Calculated properties

Y6NbO12 (space group R-3)
functional: r²SCAN
lowest optical phonon at the zone centre (negative if imaginary): 121.5 cm⁻¹